Cu3TaTe3S (R3m), 600 K
functional: r2SCAN+rVV10
lattice thermal conductivity along the a axis: 2.5 W m-1 K-1
κL along b: 2.5 W m-1 K-1
LTC along the c-axis: 2.3 W m-1 K-1

TiMo2AlC2 (P63/mmc)
functional: r2SCAN meta-GGA
maximum phonon wavenumber: 725 1/cm
arithmetic mean of the phonon frequencies: 368 1/cm
ΘD from the first moment of the phonon DOS: 706 K
largest gap in the phonon spectrum: 169 1/cm
phonon zero-point energy EZP: 68.4 meV atom⁻¹
constant-volume specific heat (Cv, 298 K): 0.389 J/(g K)

CsSO3F (P2_1/c)
functional: r2SCAN meta-GGA
constant-volume specific heat (Cv, 298 K): 0.459 J/(g K)

rubidium lithium uranium sulfide (RbLiU2S5) (I4/mcm), 300 K
functional: r2SCAN meta-GGA
cubic-to-harmonic force ratio in percent at classical thermal displacements: 17
percentage of the inverse lifetime of heat-carrying phonons due to four-phonon collisions: 9
Wigner coherence term as a percentage of total κL: 9